Calculated properties

formula, symmetry, method, compression modulus [GPa]
In5La2Mg, #139, DFT-r2SCAN, 53